First-principles data

With PBEsol, we obtain for Sn2Ag3Pd3 [Pm, #6] a d_avg (Pd site to first-shell neighbours) of 2.786 Å.